Computed values

MS1 gives the (110) surface of Ca5S4Se (C2/m) (7.6 Å film) a calculated smallest direct gap of 2.565 eV.
HSE06 predicts that the neutral vanadium vacancy (Vac_V) in rhombohedral B3 V1 (R3̄m) (32-atom simulation cell) has a density of states within about 0.4 eV of the Fermi level of 0.217 states/eV per atom.
PET-MAD-S 1.6 (machine-learned potential) gives CaTaN2 (R-3m) a volume of 12.1 Å³ per atom.
MS-B86bl predicts that the tetragonal Al1 Mo1 Ni2 (110) surface (P4/mmm) (film thickness 3.8 Å) has a density of states within about 0.2 eV of the Fermi level of 0.821 states/eV per atom.
HSE06 predicts that the cubic Hg1 K1 Te1 Tl1 (110) surface (F4̄3m) (film thickness 5.7 Å) (remark: doubtful: the cells may differ in a second way, such as a distortion that only some of them made, so their differences needn't come from the stated change) has an electron affinity of 2.22 eV.
In the lab, undoped Ag2CdGeS4 (orthorhombic, Pna2_1, Pna21) shows a band gap of 2.32 eV. optB88-vdW predicts that Sn at the Ge position (SnGe) in wurtz-stannite Ag₂CdGeS₄ (1-in-4 replacement) has a calculated widest gap near the Fermi level of 0.523 eV and a calculated gap between filled and empty levels of 0.523 eV.
PBEsol+DMFT predicts that Sb at the Mo position (Sb_Mo) in hexagonal Mo1 S2 Se2 V1 (P6̄m2) (1-in-4 replacement) has a largest lasting moment of a d shell in the paramagnet of 0.666 μB and a largest instantaneous moment of a d shell of 1.892 μB.
r2SCAN gives the rhombohedral Cd1 Mg2 Se5 Zn2 (112̄0) surface (R3m) (film thickness 4.1 Å) an electron affinity of 3.22 eV.